Computed values

Compound; Symmetry; System; Functional; Result
orthorhombic caesium selenocyanate(100); Pnma; Se-terminated, with CsC beneath; r²SCAN+rVV10; outer atoms move out from slab middle (Se) 0.00 Å
Ba3Au2; R-3; (0001) surface, ending in half a plane of Ba over 3 Ba; r²SCAN; outer atoms move out from slab middle (Ba) 0.19 Å